compound  symmetry  system  theory  remark  result  experimental value
In2AlP2As  P3m1  -  MACE-MPA-0 (machine-learned potential)  without LO-TO splitting  maximum zone-center phonon frequency (no LO-TO splitting) 411 cm⁻¹  -
ordered Sn0.5Ge0.5N  Ima2  -0.75% biaxial strain in the (001) plane  GLLB-SC  -  calculated energy band gap 1.36 eV  -
HfSi2O6  C222  -  DFT (PBE)  -  calculated energy band gap 4.95 eV  -
NaYBi  I4/mmm  -3% biaxial strain in the (001) plane  DFT (PBE)  -  length of lattice vector a 4.354 angstrom; c 17.83 angstrom; D_calc 6.304 g/cm³; average nearest-neighbor distance 3.120 angstrom; min. Bi–1NN distance 3.140 angstrom; first-shell Bi bond distance (max.) 3.361 angstrom  -
FeNiB2  Amm2  +2.25% shear strain between [001] and [010]  vdW-DF2  -  D(E) averaged from about 0.2 eV below to about 0.2 eV above EF 0.374 states/eV per atom; average band velocity magnitude at EF 3.573 10⁵ m/s; spin polarization ratio near the Fermi energy 12.56 %; maximum local spin moment 1.185 μB  -
cubic perovskite BaTiO3  -  started as Pmmm  GW (G₀W₀@PBE)  -  calculated lowest direct band-gap energy E_dir 3.184 eV  band gap = 3.41 eV (thermal gap from high-temperature equilibrium conductivity (above 600 C), conductivity minimum vs PO2)
spinel CdIn2O4  Fd-3m  -  r2SCAN meta-GGA  -  calculated energy band gap 1.56 eV  -
ordered W0.5Mo0.5Se2  -  nanosheet  DFT (PBE)  -  calculated energy band gap 1.45 eV  -
TiMoN2  P-3m1  -  DFT-LDA  doubtful  D(E) averaged from about 0.2 eV below to about 0.2 eV above EF 0.255 states/eV per atom  -
cubic perovskite CsCdF3  Pm-3m  -2.4% biaxial strain in the (001) plane  DFT (PBEsol)  -  elastic strain energy 8.811 meV/atom; mean biaxial stress (tension positive) -3.495 GPa  -
SbGaP2  P3m1  at 6 GPa  r2SCAN meta-GGA  -  D(E) averaged from about 0.2 eV below to about 0.2 eV above EF 0.192 states/eV per atom; average band velocity magnitude at EF 5.420 10⁵ m/s  -
Lu2ScIn9  P-3m1  -  WC  -  calculated energy band gap 0.00 eV  -
Ni  -  +1.5% biaxial strain in the (001) plane, other dimensions held  DFT (PBE)  -  average nearest-neighbor distance 2.507 angstrom; min. Ni–1NN distance 2.507 angstrom; first-shell Ni bond distance (max.) 2.525 angstrom  -
C36 TiCo2  P63/mmc  -1% uniaxial strain along [0001]  DFT (PBEsol)  -  calculated energy band gap 0.00 eV  -
Hf3SiO8  C2/m  -  DFT (PBE)  -  length of lattice vector a 9.285 angstrom; lattice constant b 6.228 angstrom; c 4.744 angstrom; D_calc 8.371 g/cm³; average nearest-neighbor distance 1.926 angstrom; conventional-cell β 90.27 °  -
Cs3LaBr6  Fm-3m  -  PET-OMAD-S (machine-learned potential)  -  lowest optical-branch frequency at the BZ center (negative for an imaginary mode) -38.45 cm⁻¹  -
ordered ZnS0.5Se0.5  P-4m2  -  DFT (PBEsol)  -  Debye characteristic temperature from elastic data 307.0 K  -
ZrSSe  P-3m1  -  PBE+D3(BJ)  doubtful: the gap is so narrow that the bands may be crossed or inverted  calculated energy band gap 0.05 eV  band gap = 1.46 eV (single crystal, n-type, approximate)
Cs4MnNi3F12  R-3m  -  PBE+U  -  maximum local spin moment 4.670 μB  -
Hf2N2S  P-3m1  -  TPSS  -  CBM effective mass 0.44 m0  -
BiGaSe2Te  R3m  -  DFT-LDA  doubtful: it includes the strain energy of another functional's geometry  formation energy per atom -0.28 eV/atom  -
A15 Ti3Ir  -  -  rSCAN  -  D(E) averaged from about 0.2 eV below to about 0.2 eV above EF 1.281 states/eV per atom  -
ScIn3B3  R3m  +1.5% biaxial strain in the (0001) plane  r2SCAN meta-GGA  -  D(E) averaged from about 0.2 eV below to about 0.2 eV above EF 0.352 states/eV per atom  -
ZnHfO3  R3c  -  PET-MAD-S 1.6 (machine-learned potential)  -  atomic volume 11.6 A^3/atom  -
ordered Rb0.25Cs0.75Br0.25I0.25Cl0.5  P4/mmm  -  PET-OMat-S (machine-learned potential)  -  Voigt–Reuss–Hill shear modulus 5.27 GPa; Young's modulus (Voigt–Reuss–Hill average) 13.43 GPa; C11 22.68 GPa; C12 3.17 GPa; C13 3.49 GPa; C33 24.13 GPa  -
HfAsI  P3m1  -1% biaxial strain in the (0001) plane  PBE+D3(BJ)  -  lattice strain perpendicular to the (0001) planes 0.365 %  -
BiAs  R3m  -  DFT-LDA  -  atomic volume 26.6 A^3/atom  -
BaNi4PbSi2  P-6m2  -  SevenNet-0 (machine-learned potential)  -  lowest optical-branch frequency at the BZ center (negative for an imaginary mode) 43.34 cm⁻¹  -
Cs3AuSe  P63/mmc  on the lattice of Cs3AuS  DFT (PBE)  -  directionally averaged hole effective mass (harmonic mean) 1.999 m0  -
In3PSb2  Imm2  +1.5% uniaxial strain along [100]  MS2  doubtful: so small a gap may close between the k-points  calculated energy band gap 0.09 eV  -
ζ′-Au5Sn  -  +0.8% biaxial strain in the (10-10) plane  r2SCAN meta-GGA  -  D(E) averaged from about 0.2 eV below to about 0.2 eV above EF 0.262 states/eV per atom; mean biaxial stress (tension positive) 0.777 GPa  -
MgW  Cmmm  +1.5% biaxial strain in the (001) plane, other dimensions held  DFT (PBEsol)  without LO-TO splitting  maximum zone-center phonon frequency (no LO-TO splitting) 282 cm⁻¹  -